Calculated properties

Ti3Co3GeSi2 (P31m), neutral Ti vacancy, 27-atom cell, from the pure elements
functional: DFT (LDA)
remark: doubtful: it includes the strain energy of another functional's geometry
formation enthalpy: 3.4 eV